DFT results

crystal & space group & case & method & remark & result \\
\hline
reaction Co(Me-amd)2* + H* → Co(Me-amd)* + HMe-amd* on Al/Co-terminated CoAl(110) & - & HMe-amd: N,N'-dimethylacetamidine, Me-amd: N,N'-dimethylacetamidinate & rev-vdW-DF2 & this method missed its lab check; the saddle has no imaginary mode on a rigid slab; the program warned about an electronic state; the saddle is only one stage's, and another may be higher; DFT didn't follow the whole path & ΔE‡ from the separately adsorbed reactants 2.00 eV \\
m-HfO$_{2}$ & - & interstitial Ni (Ni$_{\mathrm{i}}$), charge +1, spin 1/2, about Ci symmetry, nucleus: Hf with 7 O at 2.03 to 2.28 Å, 4.72 Å from the atom with the most spin, mean of 2 alike & PBEsol on HSE06 geometries & hardly checked against measurements for such a metal; the isotropic part lacks core polarization & isotropic hyperfine coupling constant of ¹⁷⁷Hf -1.07 MHz; axial hyperfine constant b of hafnium-177 with A∥ = a + 2b -0.01 MHz \\
Nb$_{2}$P & Pmma, #51 & - & optB88-vdW//rev-vdW-DF2 & not checked against measurements & E$_{form}$ (from solid Nb and black phosphorus) -0.81 eV/atom \\
non-crystalline Al$_{2}$O$_{3}$ bearing 7.2 fluorine atoms per nm² & - & etch step *AlF + HCl(g) → *AlF-Cl + H (on 1 O) (HCl splitting its H-Cl bond), at a site with one Al that starts bonded to F at 1.78, O at 1.80, O at 1.88, O at 1.88 and O at 1.88 Å, 1.11 nm² cell & transition-state theory on r2SCAN+rVV10 & not checked against measurements; a lower path may exist; a surface atom is also pulled from its site; one patch of a glass that a learned potential made; one site of one small amorphous model; the surface is metastable, as it has a lower form & decadic logarithm of the barrier-crossing frequency per vacant site in s⁻¹ from the gas at 1 Torr and 600 °C 4.3; log₁₀[k(25 °C)/s⁻¹] for reaction from the adsorbed complex 6.9; log₁₀[k(250 °C)/s⁻¹] for reaction from the adsorbed complex 9.5; log₁₀[k(600 °C)/s⁻¹] for reaction from the adsorbed complex 10.9 \\
a-InGaZnO$_{4}$ & - & In atom (neighbours O at 2.04, 2.17, 2.18, 2.25, 2.32 and 2.56 Å; nearest metal Zn at 3.12 Å; 5.46 Å from the defect) at an O vacancy (charge +1; the missing O was bonded to 1 Ga and 2 Zn; nearest metals Ga at 1.7 Å, Zn at 2.1 Å, Zn at 2.4 Å, Ga at 3.2 Å and Ga at 3.4 Å) & LAK on r2SCAN geometries & a learned potential made the glass; it may ionize in a larger cell; this form is never the stable one in HSE06 & N$_{s}$↑ − N$_{s}$↓ in the atom's PAW sphere 0.002 electrons; n$_{p}$↑ − n$_{p}$↓ within the atomic PAW sphere 0.001 electrons; local d spin magnetization in the PAW sphere 0.000 electrons \\
Si0.5Ge0.5(100)-(2×1), with one H on each dimer atom versus amorphous SiO2 with 4.1 OH per nm² & - & initial uptake of PH3 with no inhibitor, p$_{precursor}$ = 10 Pa & transition-state theory on HSE06-D3(BJ)//r2SCAN+rVV10 (no better than guessing on published processes) & r2SCAN+rVV10 missed its lab check on sticking probabilities; first steps on ideal surfaces, not a film's selectivity; one patch of a glass that a learned potential made; the limits are for a further step that takes 1 s or no time; the slab has a lower form; this approach missed its lab check on selectivity & low end of the range for log10 of the rate of uptake on H-capped SiGe normalised to that on SiO$_{2}$ at 400 °C 3.4; low end of the range for log10 of the rate of uptake on H-capped SiGe normalised to that on SiO$_{2}$ at 500 °C 1.4; low end of the range for log10 of the rate of uptake on H-capped SiGe normalised to that on SiO$_{2}$ at 600 °C 0.0; upper bound on log₁₀[r$_{uptake}$(H-terminated SiGe)/r$_{uptake}$(SiO$_{2}$)] at T = 400 °C 7.4; upper bound on log₁₀[r$_{uptake}$(H-terminated SiGe)/r$_{uptake}$(SiO$_{2}$)] at T = 500 °C 8.1; upper bound on log₁₀[r$_{uptake}$(H-terminated SiGe)/r$_{uptake}$(SiO$_{2}$)] at T = 600 °C 7.3 \\
Ir & - & V$_{\mathrm{Ir}}$-mediated Pt$_{\mathrm{Ir}}$ diffusion, path: the lowest for long-range travel & DFT-PBEsol & this method missed its lab check & minimum eigenvalue of ΔP$_{ij}$ = P$_{ij}$(saddle) − ⟨P$_{ij}$(ground state)⟩, averaged over orientations, P being the elastic dipole tensor (positive for expansion) -1.5 eV; intermediate principal value of the saddle-point elastic dipole tensor relative to the orientation-averaged ground state (positive = expansive) 5.4 eV; largest principal value of the saddle-point elastic dipole tensor relative to the orientationally averaged ground-state dipole tensor (positive for lattice expansion) 20.5 eV \\
gaseous CoO(OH)⁺ & - & quartet, cation of: hydroxooxocobalt & ωB97X-D3(BJ) & a ground state's spin is unsure & minimum Co–O distance between central atom and ligand 1.677 Å; longest Co(center)–O(ligand) distance 1.693 Å; ∠O–Co–O 179 ° \\
gaseous BrF & - & name: bromine monofluoride & CCSD(T)//ωB97X-D3(BJ) & not checked against measurements & vertical ionization energy 11.72 eV; IE_ad 11.66 eV; vertical electron affinity (VEA) 0.84 eV; adiabatic EA 2.20 eV; anion vertical detachment energy 3.67 eV \\
a free-standing (100) film of 6 cation layers cut from polar orthorhombic (Pca21) ZrO2 & - & polar axis c, with 2 NH3 taken up on each face per 26 Å² cell & r2SCAN+rVV10 & not checked against measurements; sensitive to the arrangement of H; the k-mesh can miss a band edge & mean IE of the two faces 4.46 eV \\
amorphous Ga2O3 & - & Ga atom (bonded to 4 O; 3.69 Å from the defect) (the higher in coupling of 2 such) at an O vacancy holding two H (charge +2; as one H on metal and a hydroxyl; the missing O was bonded to 4 Ga; nearest metals Ga at 1.8 Å, Ga at 2.1 Å, Ga at 2.2 Å, Ga at 2.4 Å and Ga at 3.3 Å) & LAK on r2SCAN geometries & such values missed their lab check; a learned potential made the glass & quadrupole interaction constant C_Q of the ⁷¹Ga nucleus -12.7 MHz \\
crystalline germanium (Fd-3m) with 2.0×10²⁰ cm⁻³ of boron impurities occupying 0.463% of the lattice sites & - & periodic charge-neutral doping, pristine r2SCAN lattice constants, SOC not included, using the L-valley conduction band edge & LAK on r2SCAN geometries & not checked against measurements & free-hole-to-acceptor ratio p/N$_{A}$ 1 \\